First-principles data

Formula  Space group  System  Functional  Remark  Result
orthorhombic BeSr₂P₂  Cmc2₁, orthorhombic  (100) slab, 7.9 Å thick film  HSEsol+SOC  -  electron affinity 2.75 eV
cubic Al₄Co₈Sc₃Zr  Pm-3m, cubic  -  HSE06  doubtful  volume 14.8 Å³ per atom
tetragonal AlWTaTi  P4mm, tetragonal  -  PET-OMAD-S (machine-learned potential)  -  bulk modulus 165 GPa
TiCo2NiSi2  Pmn21  (100) surface, 7.2 Å film  HISS  doubtful: it includes the strain energy of another functional's geometry  surface energy 2.47 J/m²